Compound & Space group & Case & Theory & Remark & Result \\
\hline
La2SbO2 & I4/mmm & (101) surface, 11.5 Å film & LDA & doubtful: it includes the strain energy of another functional's geometry & specific surface energy 0.81 J m-2 \\
monoclinic F8MgSb2 & C2/m, monoclinic & - & rVV10 & - & ΔEf -2.77 eV/atom \\